{"formula": "V_Si near the interface of SiO2 on polar 4H-SiC surfaces (interface model 4)", "case": "1.3 Å into the 4H-SiC from interface 2, the C face, (000-1), of 4H-SiC against SiO2, at a site bonded to 4 C, Fermi level at the VBM of 4H-SiC, against Si", "xc": "r2SCAN", "remark": "one site in one model; the defect moves or rebonds away from this site; includes a wider rearrangement of the stack; its rebonding leaves an atom further out short of a bond; not checked against measurements", "formation energy (q = 0) [eV]": 3.98}
{"formula": "CH2(ads) on CO-precovered Ru(0001) with a CO areal density of 9.8 × 10^14 cm⁻²", "case": "1.02 nm² cell", "xc": "r²SCAN+rVV10//rev-vdW-DF2", "remark": "the same calculation in rev-vdW-DF2 missed its lab check on clean surfaces", "formation energy relative to CH4(g) and H2(g) [eV]": 0.63, "change in adsorption energy relative to the clean surface (positive = weaker binding) [eV]": 0.26}
{"formula": "amorphous tin zinc oxide (Sn:Zn = 2:1 in atomic ratio) with interstitial hydrogen", "case": "mean over sites, Fermi level at the conduction band minimum, against ½H2", "xc": "HSE06 (relaxed in HSE06)", "remark": "a learned potential made the glass; not checked against measurements; some of its traps are shallow in r2SCAN, and may ionise in a larger cell", "defect formation energy, q = -1 [eV]": 0.40}
{"formula": "CH3O(ads) on Ir(211) at a preadsorbed hfac coverage of 1.6 nm⁻²", "case": "1.82 nm² cell, hfac: hexafluoroacetylacetonate", "xc": "optB88-vdW//rev-vdW-DF2", "remark": "the same calculation in rev-vdW-DF2 missed its lab check on clean surfaces", "ΔEf (vs. CH4(g), H2O(g), H2(g)) [eV]": 0.03}
{"formula": "OH adsorbed on Rh(211) precovered with 1.7 acac per nm²", "case": "1.78 nm² cell, acac: acetylacetonate", "xc": "r²SCAN+rVV10//rev-vdW-DF2", "remark": "the same calculation in rev-vdW-DF2 missed its lab check on clean surfaces; the slab's lower magnetic state isn't used", "formation energy relative to H2O(g) and H2(g) [eV]": -0.68}